1. YMoN$_3$ in Ama2, No. 40, (100) surface plane, 11.2 Å slab: HSE average nearest-neighbor distance 1.908 Å, height difference between the highest and lowest nuclei in the film 9.528 Å, shortest interatomic distance 1.716 Å
2. TaRu$_2$Ge, thin film exposing the (100) face, approximately 8 Å thick, indexed in the ordered unit cell, with Fe on the outermost Ru sites: GGA-PBEsol average nearest-neighbor distance 2.546 Å, vertical height h between the lowest and highest atoms 6.159 Å, distance from a substituted site to the nearest host atom in the film 2.483 Å
3. CsLaSTe in R3m, (11-20) surface, 6.7 Å film: HSE average nearest-neighbor distance 3.034 Å, height difference between the highest and lowest nuclei in the film 5.418 Å, shortest interatomic distance 2.702 Å
4. Hf$_3$Ti$_2$S$_{10}$ in C2/m, No. 12, ultrathin sheet, 2L: r2SCAN+D3(BJ) average nearest-neighbor distance 2.468 Å, vertical height h between the lowest and highest atoms 8.784 Å, average layer-to-layer distance 5.821 Å
5. ScNiAlN in P4/nmm, No. 129, (100) surface plane, 6.6 Å slab: r²SCAN average nearest-neighbor distance 2.064 Å, height difference between the highest and lowest nuclei in the film 5.685 Å, shortest interatomic distance 1.880 Å
6. InGaSe2 in Pmma, sheet, 1 layer: HSE06+D3 average nearest-neighbor distance 2.513 Å, vertical height h between the lowest and highest atoms 5.256 Å, cell parameter a 3.889 Å, cell parameter along the b axis 6.771 Å
7. BaAu$_2$InSn, thin film exposing the (100) face, about 9 Å thick, with silver in place of the outermost gold: GGA-PBEsol average nearest-neighbor distance 2.929 Å, vertical height h between the lowest and highest atoms 7.207 Å, distance from a substituted site to the nearest host atom in the film 2.756 Å
8. Y$_4$C$_2$Te in R$\bar{3}$m, No. 166, (11$\bar{2}$0) surface plane, 7.4 Å slab: r²SCAN average nearest-neighbor distance 2.420 Å, height difference between the highest and lowest nuclei in the film 6.862 Å, shortest interatomic distance 2.284 Å